Calculated properties

According to LDA, vulcanite CuTe in Pmmn (remark: doubtful) has a density of states within about 0.2 eV of the Fermi energy of 0.351 states/eV per atom.
According to optB88-vdW, Al₂AsIn₂N₃ in Pmm2 (lattice parameters set to Ga₂Al₂N₃As values) has a density of states within about 0.2 eV of the Fermi energy of 0.097 states/eV per atom.
According to HSE06, B₂Ta in Pmmn has a density of states within about 0.2 eV of the Fermi energy of 0.349 states/eV per atom.
At the LAK level, MgPtPd2 in P4/mmm (-2% biaxial strain in the (001) plane) shows a density of states within about 0.2 eV of the Fermi energy of 0.928 states/eV per atom and a Fermi velocity averaged over the Fermi surface of 3.926 10⁵ m/s.
At the PBEsol level, TaNbN2 in Pmma shows a density of states within about 0.2 eV of the Fermi energy of 0.188 states/eV per atom, a Voigt–Reuss–Hill shear modulus of 220.3 GPa, a Young's modulus (Voigt–Reuss–Hill average) of 547.1 GPa, a Poisson's ratio (Voigt–Reuss–Hill average) of 0.242, a polycrystalline P-wave velocity of 7.339 km/s and a polycrystalline transverse sound velocity of 4.283 km/s.
According to LDA, B19 PtV has a density of states within about 0.2 eV of the Fermi energy of 0.924 states/eV per atom and a Fermi velocity averaged over the Fermi surface of 3.404 10⁵ m/s.
According to r²SCAN-L, NiPtSn₂ in P-3m1 has a density of states within about 0.2 eV of the Fermi energy of 0.450 states/eV per atom and a Fermi velocity averaged over the Fermi surface of 8.022 10⁵ m/s.
At the WC level, AlCoCuNi in Pmmm shows a density of states within about 0.2 eV of the Fermi energy of 0.748 states/eV per atom, a Fermi velocity averaged over the Fermi surface of 2.414 10⁵ m/s, a spin polarisation of the electronic states near the Fermi level of -54.98 % and a largest atomic spin magnetic moment of 0.720 μ_B.
According to PBEsol, HfN₄VZr₂ in Pmmm has a density of states within about 0.2 eV of the Fermi energy of 0.444 states/eV per atom, a spin polarisation of the electronic states near the Fermi level of 17.57 %, a Voigt–Reuss–Hill shear modulus of 153.8 GPa, a Young's modulus (Voigt–Reuss–Hill average) of 384.2 GPa, a largest atomic spin magnetic moment of 0.965 μ_B and a Poisson's ratio (Voigt–Reuss–Hill average) of 0.249.
According to PBEsol, Ta₃V₂ in R-3m (lattice parameters set to V₂Mo₃ values) has a density of states within about 0.2 eV of the Fermi energy of 1.259 states/eV per atom, an isotropically averaged Drude plasma energy of 6.649 eV, an in-plane Drude plasma frequency of 6.468 eV, a Drude plasma frequency for light polarized along c of 6.999 eV, a direction-averaged resistivity scaling figure of merit (ρ0λ) of 5.471 10⁻¹⁶ Ω m² and a ρ0λ within the basal plane of 5.766 10⁻¹⁶ Ω m².
According to LDA, W5Mo3 in Im-3m (on the lattice of Ta5Mo3) has a density of states within about 0.2 eV of the Fermi energy of 0.513 states/eV per atom.
At the LAK level, BaPtAu4 in Cmmm (at 2 GPa) shows a density of states within about 0.2 eV of the Fermi energy of 0.272 states/eV per atom.
At the PBEsol+SOC level, AlCo₄Ti in F-43m shows a density of states within about 0.2 eV of the Fermi energy of 1.345 states/eV per atom, a largest atomic spin magnetic moment of 0.850 μ_B and a maximum absolute m_orb over all atomic sites of 0.053 μ_B.
According to r2SCAN, AuNi₂Sn in Fm-3m has a density of states within about 0.2 eV of the Fermi energy of 0.502 states/eV per atom, a Fermi velocity averaged over the Fermi surface of 7.034 10⁵ m/s, a Voigt–Reuss–Hill shear modulus of 28.73 GPa, a Young's modulus (Voigt–Reuss–Hill average) of 81.53 GPa, a single-crystal elastic constant C11 of 174.9 GPa and a single-crystal elastic constant C12 of 163.5 GPa.
According to HSE06, YFe2Ga2C in P4/mmm (-1.5% biaxial strain in the (001) plane) has a density of states within about 0.2 eV of the Fermi energy of 0.277 states/eV per atom, a strain-induced change in total energy of 8.348 meV per atom and a half-trace of the in-plane stress tensor (compression negative) of -6.825 GPa.
According to r2SCAN, AgHfPtZn in I-4m2 has a density of states within about 0.2 eV of the Fermi energy of 0.502 states/eV per atom, a Fermi velocity averaged over the Fermi surface of 5.402 10⁵ m/s, an isotropically averaged Drude plasma energy of 4.873 eV, an in-plane Drude plasma frequency of 4.888 eV, a Drude plasma frequency for light polarized along c of 4.845 eV and a direction-averaged resistivity scaling figure of merit (ρ0λ) of 12.15 10⁻¹⁶ Ω m².
At the r2SCAN level, Sc3LiIn3Si2 in P-62m (on the lattice of Sc3CuIn3Si2) shows a density of states within about 0.2 eV of the Fermi energy of 0.422 states/eV per atom.
At the PBEsol level, Ca₃KSr₂ in P4/mmm shows a density of states within about 0.2 eV of the Fermi energy of 1.107 states/eV per atom, a Voigt–Reuss–Hill shear modulus of 6.20 GPa, a Young's modulus (Voigt–Reuss–Hill average) of 15.83 GPa, a single-crystal elastic constant C11 of 26.32 GPa, a single-crystal elastic constant C12 of -0.39 GPa and a single-crystal elastic constant C13 of 9.26 GPa.
According to optB88-vdW, Al₂Bi₃In₃P₂ in R3m has a density of states within about 0.2 eV of the Fermi energy of 0.154 states/eV per atom.
At the PBEsol level, Sr2Pd3Ge in R-3m shows a density of states within about 0.2 eV of the Fermi energy of 0.462 states/eV per atom, a Voigt–Reuss–Hill shear modulus of 28.07 GPa, a Young's modulus (Voigt–Reuss–Hill average) of 76.17 GPa, a single-crystal elastic constant C11 of 145.6 GPa, a single-crystal elastic constant C12 of 53.34 GPa and a single-crystal elastic constant C13 of 62.01 GPa.
At the HSE12s+SOC level, NO₃Sc₄ in Pm-3m shows a density of states within about 0.2 eV of the Fermi energy of 0.251 states/eV per atom.
At the HSE06 level, Co₂N in Pnnm (+1.8% [001]/[100] shear strain) shows a density of states within about 0.2 eV of the Fermi energy of 0.413 states/eV per atom, a strain-induced change in total energy of 1.141 meV per atom and a tangential stress of 2.340 GPa.
At the mBEEF level, IrNiV in P6₃/mmc shows a density of states within about 0.2 eV of the Fermi energy of 0.978 states/eV per atom.
At the HSEsol+SOC level, Ag₂CaZn₂ in I4/mmm shows a density of states within about 0.2 eV of the Fermi energy of 0.364 states/eV per atom.